Simulation summary

Task: estimate the HSE06 result for rhombohedral InGeSe in R-3m, no. 166.
Answer: theoretical direct gap Eg^dir 0.57 eV

Task: estimate the r2SCAN result for rhombohedral Ta2MnAl3 in R-3m, no. 166.
Answer: formation energy per atom -0.36 eV atom⁻¹